Calculated properties

At the r²SCAN ΔSCF on r²SCAN+rVV10 geometries level, a surface W atom (bonded to O and 10 W, and to Si of the adsorbate; 1.1 Å below the adsorbate-free surface's top heavy atom) beside the adsorbed product of the step SiH3(NiPr2) → SiH3* + NiPr2* on W(110), with half a layer of O in threefold hollows (2×1) (coverage 0.88 per nm²) (remark: its lab check passed, but had no case like this; the product may have lower forms) shows an EB(W 4f7/2) (EF = 0, calibrated to one experimental line) of 31.31 eV, a W 4f7/2 core-level shift with respect to the substrate line of -0.08 eV, a W 4f7/2 BE shift from the substrate line (initial-state part only) of 0.05 eV and a final-state term of ΔEB(W 4f7/2) relative to the substrate peak of -0.13 eV.